Computed values

Compound; Case; Theory; Remark; Result
gaseous AlOF2; name: difluorooxoaluminium; PBE0-D3(BJ)//ωB97X-D3(BJ); not checked against measurements; "first vertical ionization energy 12.82 eV; ionization energy (adiabatic) 11.99 eV; VEA 2.80 eV; adiabatic electron affinity EA_ad 3.25 eV; vertical photodetachment energy of the anion 3.69 eV"
gaseous IrO(OH); name: hydroxooxoiridium; B2GP-PLYP-D3(BJ)//ωB97X-D3(BJ); "not checked against measurements; spin-contaminated"; first vertical ionization energy 9.95 eV
gaseous SeO2Br2; name: dibromodioxoselenium; B2GP-PLYP-D3(BJ)//ωB97X-D3(BJ); not checked against measurements; "first vertical ionization energy 11.80 eV; VEA 2.46 eV; adiabatic electron affinity EA_ad 3.80 eV; vertical photodetachment energy of the anion 4.55 eV"
gaseous MoCl(PMe3); name: chloro(trimethylphosphine)molybdenum; CCSD(T)//ωB97X-D3(BJ); not checked against measurements; "first vertical ionization energy 7.31 eV; ionization energy (adiabatic) 6.57 eV; adiabatic electron affinity EA_ad 0.48 eV; vertical photodetachment energy of the anion 0.52 eV"